DFT results

crystal & case & method & remark & result \\
\hline
HF adsorbed on Rh(111) precovered with 11.9 F per nm² & 1.01 nm² cell & optB88-vdW//rev-vdW-DF2 & the same calculation in rev-vdW-DF2 missed its lab check on clean surfaces; an adsorbed state may be short-lived & adsorption energy (negative values indicate binding) -0.66 eV \\
tBuNH2 adsorbed on bare monoclinic HfO2(-111) & associative (non-dissociative) adsorption at 0.76 nm⁻² & r2SCAN+rVV10 & - & E$_{ads}$ (negative for stable adsorption) -1.76 eV \\
RuCl2(CO)3 adsorbed on Al-terminated RuAl(100) precovered with 14.9 Al per nm² & 1.07 nm² cell & RPBE//rev-vdW-DF2 & the same calculation in rev-vdW-DF2 missed its lab check on clean surfaces; it may split as it lands; the layer is metastable & adsorption energy (negative values indicate binding) -1.86 eV \\
HCHO* on Mo(110) at an acac precoverage of 2.3 nm⁻² & 1.75 nm² cell, acac: acetylacetonate & r2SCAN+rVV10//rev-vdW-DF2 & the same calculation in rev-vdW-DF2 missed its lab check on clean surfaces; the layer has a lower arrangement that the search missed & adsorption energy (negative values indicate binding) -2.47 eV \\
Si(OEt)4 adsorbed on GaN(0001), with NH2 on three in four of the top Ga atoms and NH3 on the rest & associative (non-dissociative) adsorption at 0.95 nm⁻² & r2SCAN+rVV10 & not checked against measurements; the slab has an unscreened polarization field & E$_{ads}$ (negative for stable adsorption) -0.88 eV \\
Al(CH$_3$)$_2$Cl on the Al/Ni-terminated NiAl(110) surface at an initial Ni adatom coverage of 22.4 nm⁻² & cell cross-section 0.94 nm^2 & r2SCAN+rVV10//rev-vdW-DF2 & the same calculation in rev-vdW-DF2 missed its lab check on clean surfaces; the surface itself rearranges; may include the slab's own magnetism; the program warned about an electronic state; the layer rearranges into a higher form than its reference, and a lower one may exist & adsorption energy (negative values indicate binding) -2.69 eV; change in adsorption energy relative to the clean surface (positive = weaker binding) -1.41 eV \\
Zr(NEtMe)4 adsorbed on bare rutile TiO2(110) & associative (non-dissociative) adsorption at 0.65 nm⁻² & ωB97M-V//r2SCAN+rVV10 & not checked against measurements; partly dissociated, with a bond stretched by over 18%; depends on the slab's thickness; at best metastable, as a reacted form is lower in r2SCAN+rVV10; a bond of the surface opens & E$_{ads}$ (negative for stable adsorption) -2.00 eV \\
I on hfac-precovered Ir(111) (1.9 hfac nm⁻²) & 1.61 nm² cell, hfac: hexafluoroacetylacetonate & r2SCAN+rVV10//rev-vdW-DF2 & the same calculation in rev-vdW-DF2 missed its lab check on clean surfaces & adsorption energy (negative values indicate binding) -3.29 eV \\
HBr(ads) on β-Si$_3$N$_4$(10$\bar{1}$0), surface termination 4.5 NH$_2$/nm² + 4.5 NH/nm² & associative (non-dissociative) adsorption at 0.76 nm⁻² & rev-vdW-DF2//r2SCAN+rVV10 & not checked against measurements; at best metastable, as a reacted form is lower in r2SCAN+rVV10 & E$_{ads}$ (negative for stable adsorption) -0.27 eV \\
SiH$_2$I$_2$ adsorbed on the CO-precovered Si-terminated CoSi$_2$(111) surface (3.6 CO/nm²) & cell cross-section 1.12 nm^2 & RPBE//rev-vdW-DF2 & the same calculation in rev-vdW-DF2 missed its lab check on clean surfaces & adsorption energy (negative values indicate binding) 0.34 eV; change in adsorption energy relative to the clean surface (positive = weaker binding) 0.10 eV \\
Ni(Me-amd)2 adsorbed on Ni/Si-terminated NiSi(111) precovered with 5.2 Cl per nm² & 1.54 nm² cell, Me-amd: N,N'-dimethylacetamidinate & rev-vdW-DF2 & this method missed its lab check on clean surfaces; the layer rearranges into a higher form than its reference, and a lower one may exist; the search may have missed a lower arrangement of the layer & adsorption energy (negative values indicate binding) -3.91 eV; change in adsorption energy relative to the clean surface (positive = weaker binding) 0.97 eV \\
CF$_2$ over Pt(111) partly covered by a (2×2) O adlayer of one-quarter monolayer in fcc threefold hollows & associative (non-dissociative) adsorption at 0.94 nm⁻² & vdW-DF2 & not checked against measurements; at best metastable, as a reacted form is lower in r2SCAN+rVV10; a bond of the surface opens & E$_{ads}$ (negative for stable adsorption) -2.48 eV \\